{"compound": "hydrogen interstitial in a-Ga2O3", "system": "mean over samples", "method": "DD-PBE0 + transition-state theory with r2SCAN prefactors", "remark": "a learned potential made the glass; the activation energy is too high, to judge by measurements", "log10 D (cm²/s) at 100 °C, q = +1": -18.8, "log10 D (cm²/s) at 200 °C, q = +1": -15.1, "log10 D (cm²/s) at 300 °C, q = +1": -12.7, "log10 D (cm²/s) at 400 °C, q = +1": -11.1}
{"compound": "h-BN", "space_group": "P63/mmc", "system": "C on N's site next to Si on B's site, at the measured lattice, charge +1, spin 1/2, about Cs symmetry, nucleus: Si with 3 N at 1.67 to 1.94 Å and 1 C at 1.74 Å, part of the defect, 1.74 Å from the atom with the most spin", "method": "PBEsol on HSE06 geometries", "remark": "the isotropic part lacks core polarization", "isotropic ²⁹Si hyperfine parameter A_iso [MHz]": 29.6, "A_dip(²⁹Si) (A∥ = A_iso + 2A_dip) [MHz]": -3.83}
{"compound": "excess hydrogen atom in a-Ru80P20", "system": "in one cell, at the highest saddle of the easiest endless path, with nearby atoms Ru 1.74, Ru 1.76, Ru 1.83, Ru 2.10, Ru 2.21 Å away, without zero-point energy", "method": "r2SCAN", "remark": "this method missed its lab check on diffusion barriers; for H in metallic glasses such barriers are mostly above the measured ones; a learned potential made the glass", "Ea,perm (per atom, vs. H2 gas) [eV]": 0.70, "Ea for diffusion [eV]": 0.66}
{"compound": "alpha-quartz silicon(IV) oxide", "space_group": "P3221", "system": "S_O-F_O complex, charge 0, spin 1/2, about C1 symmetry, nucleus: O with 2 Si at 1.62 to 1.64 Å, 1.64 Å from the atom with the most spin", "method": "HSE06", "remark": "this charge is never the stable one", "isotropic hyperfine interaction with the oxygen-17 nucleus [MHz]": -35.5, "¹⁷O anisotropic HFCC A_aniso (A∥ = A_iso + 2A_aniso) [MHz]": -10.6, "electric quadrupole interaction constant eQV_zz/h of O-17 [MHz]": -4.70, "asymmetry parameter of the electric-field-gradient (EFG) tensor": 0.47, "spin density integrated over the atom's Voronoi cell [electrons]": 0.063, "PAW-sphere s spin population of the atom [electrons]": 0.004}